Simulation summary

1. CGaOSc (R-3m): PBEsol formation energy -1.4 eV per atom
2. AcLuS3 (Cmcm): HSE06 formation energy -2.4 eV per atom